First-principles data

formula; symmetry; case; theory; remark; result; experiment
WNi4Al3; I4/mmm; uniaxial [001] strain of +2%; DFT (r2SCAN); -; avg. transverse strain εT -0.819 %; -
Rb2MnCl6; Fm-3m; parallel spins; DFT (LDA); -; maximum atom-resolved spin moment 2.692 Bohr magnetons; -
Mn3Hg3S4Te2; P3m1; -; hybrid DFT (HSE06); -; maximum atom-resolved spin moment 4.544 Bohr magnetons; -
Pd2AuAgSn4; P-3m1; uniaxial [0001] strain of +1%; hybrid DFT (HSE06); -; density of states within about 0.2 eV of the Fermi energy 0.292 states/eV per atom; -
AuCuO; P21/m; -; DFT (r2SCAN); -; formation energy from the elements -0.25 eV atom⁻¹; -
C4H12Br4FeP; F-43m; +2% biaxial strain in the (001) plane; SevenNet-l3i5+D3(BJ) (machine-learned potential); -; lowest zone-center optical phonon frequency (negative if imaginary) 36.54 cm^-1; -
Se; Pm-3m; -; MACE-MPA-0 (machine-learned potential); -; "longitudinal sound velocity vl (polycrystalline) 3.948 km s⁻¹; polycrystalline transverse sound velocity 1.603 km s⁻¹; θD from the mean sound velocity 188.7 K"; "Se (amorphous): longitudinal speed of sound 1.84 km/s (290 K), transverse speed of sound 0.96 km/s (290 K); Se (phase not stated): Debye temperature 150 K (calorimetric, Debye fit near T/theta = 0.3)"
antifluorite K2ReCl6; -; -; hybrid DFT (HSE06); not the ground state; computed band gap 2.83 eV; -
CTe2; Cmce; -; rVV10; -; volume 32.9 Å³ per atom; -
TiVRh; P2/c; at 20 GPa; DFT-PBEsol; -; volume 12.9 Å³ per atom; -
Sb6MoO12; R-3; -; DFT (LDA); doubtful: it includes the strain energy of another functional's geometry; formation energy from the elements -1.72 eV atom⁻¹; -
Ga4STe5; C2/m; -; MACE-MPA-0 (machine-learned potential); -; bulk modulus B 27 GPa; -
ZrNb2Ti3Ge2Si; Amm2; -; hybrid DFT (HSE06); -; density of states within about 0.2 eV of the Fermi energy 0.209 states/eV per atom; -
Cs2BaCdAs2; P-4m2; -; hybrid DFT (HSE06); -; volume 38.4 Å³ per atom; -
HgZnSeTe; Cc; -; PET-OMAD-S (machine-learned potential); without LO-TO splitting; top zone-centre optical mode 213 cm^-1; -
BeHg3S4; P-43m; -; hybrid DFT (HSE06); -; "computed Eg^dir 1.501 eV; hole effective mass (harmonic mean over directions) 0.866 m0; shear modulus (VRH average) 25.56 GPa; Hill-averaged Young's modulus 68.11 GPa; second-order elastic constant C11 88.76 GPa; second-order elastic constant C12 57.01 GPa"; -